First-principles data

crystal, symmetry, case, method, result
Rb2MgCdF6, "Fm-3m, cubic", +1.5% (001) biaxial strain, GGA-PBEsol, total energy per atom referenced to zero strain 2.726 meV atom⁻¹; avg. in-plane stress (+ = tension) 1.869 GPa
InAlN2, "Pmn21, orthorhombic", under uniaxial strain of -0.8% in the [010] direction, GGA-PBEsol, total energy per atom referenced to zero strain 0.631 meV atom⁻¹; σ_uniaxial (tensile > 0) -1.858 GPa
Rh3Pt3Au2Zn4, "I4/mmm, tetragonal", under uniaxial strain of -2.4% in the [001] direction, SevenNet-0 (machine-learned potential), total energy per atom referenced to zero strain 0.585 meV atom⁻¹; σ_uniaxial (tensile > 0) -0.530 GPa
zirconium disulfide, "R-3m, rhombohedral", -1% (0001) biaxial strain, rev-vdW-DF2, total energy per atom referenced to zero strain 2.271 meV atom⁻¹; avg. in-plane stress (+ = tension) -1.608 GPa
NbO-type tungsten mononitride, -, -2% (001) biaxial strain, MACE-MPA-0 (machine-learned potential), total energy per atom referenced to zero strain 17.61 meV atom⁻¹; avg. in-plane stress (+ = tension) -12.55 GPa
AgHg2GaTe4, "I-42m, tetragonal", -1.2% (001) biaxial strain, DFT-LDA, total energy per atom referenced to zero strain 1.345 meV atom⁻¹; avg. in-plane stress (+ = tension) -0.576 GPa
B19 WIr, "Pmma, orthorhombic", +1.5% (100) biaxial strain, PET-OMat-S (machine-learned potential), total energy per atom referenced to zero strain 12.16 meV atom⁻¹; avg. in-plane stress (+ = tension) 8.275 GPa
beta-gallium nitride, -, -2.4% (001) biaxial strain, GFN1-xTB (tight binding), total energy per atom referenced to zero strain 7.142 meV atom⁻¹; avg. in-plane stress (+ = tension) -3.754 GPa
orthorhombic antimony trisulfide, -, +3% (001) biaxial strain, rVV10, total energy per atom referenced to zero strain 8.304 meV atom⁻¹; avg. in-plane stress (+ = tension) 1.664 GPa
HfZrS4, P-3m1, +0.75% biaxial strain in the (0001) plane, MACE-MPA-0+D3(BJ) (machine-learned potential), total energy per atom referenced to zero strain 1.378 meV atom⁻¹; avg. in-plane stress (+ = tension) 1.322 GPa
rock-salt niobium carbide, -, "+2.25% strain along the [111] axis, no transverse cell relaxation", PET-MAD-S 1.6 (machine-learned potential), total energy per atom referenced to zero strain 5.510 meV atom⁻¹; σ_uniaxial (tensile > 0) 7.352 GPa
orthorhombic yttrium indium oxide, -, +1.5% (001) biaxial strain, CHGNet 0.3.0+D3(BJ) (machine-learned potential), total energy per atom referenced to zero strain 3.444 meV atom⁻¹; avg. in-plane stress (+ = tension) 2.747 GPa
delafossite ScCuO2, "R-3m, rhombohedral", under uniaxial strain of -2.4% in the [0001] direction, rigid-ion Morse (force field), total energy per atom referenced to zero strain 11.31 meV atom⁻¹; σ_uniaxial (tensile > 0) -11.92 GPa
cubic BAs, F-43m, "+3% uniaxial strain along [001], other dimensions held", GGA-PBEsol, total energy per atom referenced to zero strain 10.25 meV atom⁻¹; σ_uniaxial (tensile > 0) 8.002 GPa
Hf2SnSSe5, "P3m1, trigonal", "+2.4% strain along the [11-20] axis, no transverse cell relaxation", r²SCAN+D3(BJ), total energy per atom referenced to zero strain 5.454 meV atom⁻¹; σ_uniaxial (tensile > 0) 2.814 GPa
Ga2AlPAs2, "P3m1, trigonal", +0.75% (0001) biaxial strain, OFR2, total energy per atom referenced to zero strain 1.863 meV atom⁻¹; avg. in-plane stress (+ = tension) 1.107 GPa